Calculated properties

Within HSE06-D3(BJ)//r²SCAN+rVV10, the etch step *Ga + *AsH + HF(g) + HF(g) → *Ga-F + *AsH-H + HF(g) (HF splitting its H-F bond over Ga and AsH, with a second HF as the proton's relay) on GaAs(100)-(2×2), ending in As dimers with one H each (1.28 nm² cell) (remark: not checked against measurements) is found to have a co-adsorption energy of both molecules before reaction (negative if bound) of -0.78 eV, a ΔE (separated reactants → separated products) of 0.08 eV, an energy of the adsorbed product state with respect to the separated reactants of -0.37 eV and a desorption energy of the product molecule of 0.45 eV.
Within HSE06 on r²SCAN geometries, an O atom (bonded to 1 In, 1 Ga and 1 Zn; 3.54 Å from the defect) at an O vacancy holding one H (charge +1; as H on metal; the missing O was bonded to 1 In, 1 Ga and 1 Zn; nearest metals Ga at 2.1 Å, Zn at 2.1 Å, In at 2.7 Å, Ga at 2.7 Å and Zn at 3.1 Å) in a-In–Ga–Zn–O with cation ratio In:Ga:Zn = 1:4:1 (remark: such values missed their lab check; a learned potential made the glass; the sign means little, as η is near 1) is found to have a nuclear quadrupole coupling constant C_Q of ¹⁷O of -5.45 MHz.
An ordered monolayer of the phosphonic acid C6H7O3P (R-PO(OH)2 → RPO3H* + ½ H2, R = phenyl) on bare WC(0001), ending in W (molecules packed at 3.42 per nm², 1 to a cell) was studied in BEEF-vdW on rev-vdW-DF2 geometries (remark: this kind of calculation missed its lab check; such changes were mostly too negative), where its work function shift ΔΦ on coating equals -2.65 eV.
a single Mn atom on unsupported pristine trigonal-prismatic (1H) monolayer WSe$_2$ at 6% equibiaxial tensile strain (adsorbed state, relaxed) was studied in r²SCAN+rVV10 (remark: this method missed its lab check), where its atom–sheet distance, measured from the sheet's mid-plane equals 3.24 Å.
The reaction N-AlEt2* + N2H4 → N-AlEt(NHNH2)* + C2H6 (co-reactant's ligand exchange; following N-H* + AlEt3 → N-AlEt2* + C2H6; the grafted Al is bonded to one N and two NH2 of the surface) on β-Si$_3$N$_4$(0001) surface with 6.0 NH$_2$/nm² and 6.0 NH/nm² (calculated in a cell of 1.50 square nanometers) was studied in r²SCAN+rVV10 (remark: this method missed its lab check on barriers; a higher saddle may lie on the way), where its intrinsic activation energy (adsorbed state to transition state) equals 1.49 eV, its ΔE‡ relative to separated reactants equals 0.93 eV and its activation barrier for the reverse reaction, starting from the adsorbed products equals 2.14 eV.
Within ωB97X-D3(BJ), the transition state of the gas-phase protolysis Rh(acac)(cod) + (CH3)2NNH2 → Rh(CH3N(CH3)NH)(cod) + Hacac (singlet path; Hacac: acetylacetone (enol), acac: acetylacetonate, cod: 1,5-cyclooctadiene) is found to have a d(Rh–O) of the breaking bond of 2.14 Å, a MBO of the breaking Rh–O bond of 0.23, a d(H–N) of the breaking bond of 2.37 Å, a MBO of the breaking H–N bond of 0.00, a distance between the Rh and N atoms of the bond being made of 2.01 Å and a Mayer bond order between the bond-forming Rh and N atoms of 0.66.
Within r²SCAN+rVV10 on rev-vdW-DF2 geometries, an ordered monolayer of the phosphonic acid C11H25O3P (R-PO(OH)2 → RPO3H* + ½ H2, R = undecyl) on bare (111)-oriented silver surface (molecules packed at 4.63 per nm², 1 to a cell) (remark: not checked against measurements) is found to have a SAM formation energy per molecule vs the unfunctionalized surface and gas-phase precursor (negative if exothermic) of -2.21 eV and a work function of the bare surface of 4.53 eV.
Within transition-state theory on r²SCAN+rVV10, a lone Sb adatom on stepped Cu(111) at the B step (triangular microfacet) (remark: this method missed its lab check on barriers) is found to have a jump rate per path parallel to the step at its foot, 25 °C of 530000 s⁻¹, a jump rate per path parallel to the step at its foot, 100 °C of 1.1e+07 s⁻¹, a jump rate per path parallel to the step at its foot, 250 °C of 3.4e+08 s⁻¹ and a jump rate per path parallel to the step at its foot, 400 °C of 2.2e+09 s⁻¹.
Within RPBE on rescaled r²SCAN geometries, a free-standing 0.42 nm thick (10-11) film of Re (P63/mmc) (4 atomic layers, both faces Re-terminated and cut 0.35 Å above the next layer, 300 K, current along [1-210]) (remark: not checked against measurements) is found to have a width-normalized ballistic conductance at ΔE$_F$ = -0.2 eV of 10.6 G₀/nm, a width-normalized ballistic conductance at ΔE$_F$ = -0.1 eV of 9.06 G₀/nm, a width-normalized ballistic conductance at ΔE$_F$ = +0.1 eV of 7.94 G₀/nm and a width-normalized ballistic conductance at ΔE$_F$ = +0.2 eV of 9.56 G₀/nm.
Within TASK, (C_O + H) near the a-SiO$_2$/a-InGaZnO$_4$ interface (model 2) (d$_{int}$ = 3.7 Å (in a-InGaZnO$_4$, from interface #1)) (remark: one site in one model; a metastable level in HSE06; includes a wider rearrangement of the stack; the same calculation in HSE06 missed its lab check) is found to have a thermodynamic transition level ε(+2/+1) relative to the valence band maximum of amorphous InGaZnO$_4$ of 1.28 eV.
Within PBE0-D3(BJ)/SMD//B3LYP-D4 with no outer waters, the aqueous conversion of [Zr(C6H5O7)(OH)2(H2O)2]⁻ (capped octahedral, singlet, ligand bound by 1 alcohol O and 2 carboxyl O, protonated at carboxyl O) to [Zr(C6H5O7)(OH)2(H2O)]⁻ (octahedral, singlet, ligand bound by 1 alcohol OH and 2 carboxyl O, protonated at coordinated alcohol O) (balanced by liquid water; ligand, in any protonation state: citrate) (remark: not checked against measurements) is found to have a Gibbs energy change under standard-state conditions at 25 °C of -10.2 kJ/mol.
Within r²SCAN molecular dynamics, a struck Ga lattice atom in GaSb (F-43m, #216) (T = 0 K, N = 144 atoms, CN = 4 (Sb), PKA direction [-1 1 0.2], 43° off the PKA→Sb bond vector, impact parameter b = 0.6 Å to Ga 4.3 Å ahead) (remark: not checked against measurements; from the kinematics of one head-on collision with a free atom) is found to have a lowest H ion impact energy that can deliver the threshold recoil for any residual damage of 129 eV, a lowest He ion impact energy that can deliver the threshold recoil for any residual damage of 35.3 eV, a lowest B ion impact energy that can deliver the threshold recoil for any residual damage of 15.6 eV, a lowest F ion impact energy that can deliver the threshold recoil for any residual damage of 10.8 eV, a lowest Ar ion impact energy that can deliver the threshold recoil for any residual damage of 7.82 eV and a lowest As ion impact energy that can deliver the threshold recoil for any residual damage of 7.25 eV.
An O atom (neighbours In at 2.11 Å (which has 5 O), In at 2.18 Å (5 O), In at 2.27 Å (6 O), In at 2.27 Å (6 O); 2.71 Å from the defect) at an O vacancy (charge 0; the missing O was bonded to 4 In; nearest metals In at 2.0 Å, In at 2.1 Å, In at 2.3 Å, In at 2.8 Å and In at 3.4 Å) in a-In$_2$O$_3$ was studied in LAK with a full core hole on r²SCAN geometries (remark: such values missed their lab check; a learned potential made the glass; the structure isn't a minimum in HSE06; it may ionize in a larger cell), where its change in oxygen K-edge X-ray absorption onset energy from that of the same atom without the defect equals -0.67 eV and its O K-edge XAS spectral centroid relative to that of the same atom in the absence of the defect equals -0.31 eV.
Within RPBE//r²SCAN+rVV10, the reaction O-SbCl2* + Te(SiMe3)2 → O-SbCl(Te(SiMe3))* + SiMe3Cl (ligand swap with a co-reactant; following O-H* + SbCl3 → O-SbCl2* + HCl; the grafted Sb is bonded to one O of the surface) on SiO$_2$(101) surface (α-cristobalite) bearing 4.9 OH/nm² as single silanols (cell cross-section 1.63 nm² parallel to the surface) (remark: not checked against measurements) is found to have an adsorption energy before reaction (negative if bound) of 0.31 eV, an energy of the separated products relative to the separated reactants of -0.11 eV, a reaction energy at the most stable site found, from separated reactants to separated products of -0.31 eV, a pre-desorption reaction energy, from separated reactants to adsorbed products of 0.06 eV and a desorption energy E$_{des}$ (gaseous product) of -0.17 eV.
the surface reaction Ir(acac)2(ads) + H(ads) → Ir(acac)(ads) + Hacac(ads) on Ir(100) (Hacac: acetylacetone (enol), acac: acetylacetonate) was studied in optB88-vdW//rev-vdW-DF2 (remark: this method puts whole depositions too far uphill), where its ΔE of reaction with adsorbates at infinite separation equals -0.17 eV.
Within DD-r²SCAN, the Ti$_{Mg}$–Va$_{Mg}$ pair in periclase (MgO) (ground-state structure at each charge state q) (remark: the supercell may bias an open shell's anisotropy; not checked against measurements) is found to have a min eig(P$_{ij}$), elastic dipole tensor, q = -1, E$_F$ − E$_{VBM}$ = 0 (positive for expansion) of 2.5 eV, an intermediate principal value of the elastic dipole tensor (positive = expansive) for charge state -1, Fermi level at the VBM of 3.8 eV and a largest principal value of the elastic dipole tensor in charge state -1 with the Fermi level at the VBM (positive for lattice expansion) of 5.3 eV.